Calculated properties

When CaLu2Ag2S5 in Cm is calculated with HSE06 with spin-orbit coupling, the calculated energy band gap is 2.66 eV.
When orthorhombic CsMgScF6 in Imma is calculated with hybrid DFT (HSE06), the calculated direct band gap is 8.71 eV.
We ran DFT (PBE) on cubic Ba3Ru4As4 in I-43m and found that its mean atomic volume is 22.2 A^3/atom.
We ran DFT (PBE) on monoclinic Nb3IrB3 in C2/m and found that its magnetic moment is 0.00 Bohr magnetons per atom.
We ran DFT (r2SCAN) on tetragonal SrCuGeSi2 in I4mm and found that its ρ is 4.99 g/cm3, its E_coh per atom is 4.05 eV per atom and its DOS(E_F) is 0.18 per eV per atom.
We ran r2SCAN+rVV10 on tetragonal ThAsTe in I4/mmm and found that its bulk modulus B is 81 GPa.
When orthorhombic GdCrB4 in Cmmm is calculated with DFT (PBEsol), the average linear CTE at room temperature from full quasi-harmonic PBEsol calculations is 5.6 ×10⁻⁶ K⁻¹ and the fraction of the positive contribution to thermal expansion canceled by modes with negative Grüneisen parameters at room temperature (PBEsol) is 0.0 %.
When cubic LiZrIrSn in F-43m (start: HSE06) is calculated with GW (G₀W₀@HSE06), the calculated energy band gap is 2.06 eV.
When trigonal Pt2SnSe6 in P-31m is calculated with r2SCAN+rVV10, the mean atomic volume is 24.1 A^3/atom.
When hexagonal GdZnSi in P6_3/mmc is calculated with DFT (r2SCAN), the ρ is 6.95 g/cm3, the energy above the convex hull of competing phases is -36 meV atom⁻¹, the E_coh per atom is 4.07 eV per atom and the DOS(E_F) is 0.50 per eV per atom.
When rhombohedral Mn2ScO4F in R-3m is calculated with r2SCAN+U, the mean atomic volume is 11.6 A^3/atom.
When orthorhombic MgMn3Te4 in Pmma is calculated with r2SCAN+rVV10, the ρ is 5.90 g/cm3, the energy above the convex hull of competing phases is 15 meV atom⁻¹ and the E_coh per atom is 3.44 eV per atom.